Computed values

Pt7Cu4 intermetallic in P-1, (010) slab, 4.6 Å thick layer
functional: vdW-DF-cx
density of states within about 0.2 eV of the Fermi level: 1.245 states/eV per atom

manganese zinc carbide (Mn2ZnC), film, in (11-20) orientation,, ~8 Å thick, indexed on the ordered crystal's axes, outermost Mn replaced by Fe
functional: DFT (PBEsol)
density of states within about 0.2 eV of the Fermi level: 0.752 states/eV per atom
spin polarisation near the Fermi level: -29.42 %
largest spin moment on one atom: 1.862 μB